DFT results

## MnPaCl6 (P-31m, no. 162)
r²SCAN+U+rVV10 results
electron density-of-states effective mass: 4.5 m_0
effective density of states for electrons at T = 300 K: 2.4e+20 cm^-3
CB1–CB2 separation within the CBM spin channel: 0.35 eV
ΔE from CBM to opposite-spin CBM: 0.63 eV
hole effective mass m_p*: 21 m_0
valence band DOS mass: 8.1 m_0

## Rb2NpCl2F4 (C2/m)
r²SCAN+rVV10 results
electron density-of-states effective mass: 27 m_0
effective density of states for electrons at T = 300 K: 3.5e+21 cm^-3
CB1–CB2 separation within the CBM spin channel: 0.13 eV
ΔE from CBM to opposite-spin CBM: 0.68 eV
valence band DOS mass: 24 m_0
effective density of states for holes at T = 300 K: 3e+21 cm^-3